Simulation summary

DFT-HSE06 gives SrCaAuP (space group Cm, No. 8) a calculated density of 4.902 g/cm3, an average nearest-neighbor distance ⟨dNN⟩ of 2.980 Å, a unit-cell edge length a of 14.95 Å, a b lattice parameter of 4.333 Å, a unit-cell edge length c of 7.535 Å and a cell angle beta (conventional cell) of 99.26 degrees.